Calculated properties

## RaLaY4O8 in #31
r²SCAN results
formation energy per atom: -3.52 eV atom⁻¹

## KY14Zr7Ni14Si14Cl14 in #147
r²SCAN+rVV10 results
formation energy per atom: -1.42 eV atom⁻¹

## La2C2N in #12
r²SCAN results
formation energy per atom: -0.76 eV atom⁻¹

## ZnAl3SnN5 in I-4
r²SCAN results
formation energy per atom: -0.95 eV atom⁻¹

## CuZn10GaS12 in #143
r²SCANh results
formation energy per atom: -0.97 eV atom⁻¹

## Ag2Mg2AlV3O12 in #9
GGA-PBEsol results
formation energy per atom: -2.24 eV atom⁻¹

## NiRu3Os6Cu6Zn2H2 in #156
r²SCAN results
formation energy per atom: 0.02 eV atom⁻¹

## Ge3SeS2 in #62
r²SCAN+rVV10 results
formation energy per atom: -0.26 eV atom⁻¹